DFT results

Task: estimate the r2SCAN molecular dynamics result for one impact of a neutral 25 eV Ar atom on hydroxylated m-HfO₂(-111) (2.3 terminal + 2.3 bridging OH nm⁻²) after 4.6 nm⁻² OH → Cl exchanges (incidence along the surface normal, impact parameter 0.71 Å with respect to Cl at height 1.5 Å and 0.86 Å with respect to Hf at depth 0.8 Å, surface temperature 0 K, depth counted downward from the top host atom) (remark: one trajectory, not a mean).
Answer: kinetic energy of the projectile at t = 38.7 fs 6.40 eV, kinetic energy of the projectile at t = 50.7 fs 6.07 eV, kinetic energy of the projectile at t = 78.4 fs 4.48 eV, kinetic energy of the projectile at t = 107.6 fs 3.87 eV, kinetic energy of the projectile at t = 151.7 fs 4.55 eV and kinetic energy of the projectile at t = 179.3 fs 4.65 eV